Calculated properties

AgCuMn<sub>2</sub>As<sub>2</sub> (Pm)
functional: DFT-LDA
mean density of states in a window of roughly ±0.4 eV centred on E<sub>F</sub>: 0.433 states/eV per atom
maximum local spin moment: 3.759 μ_B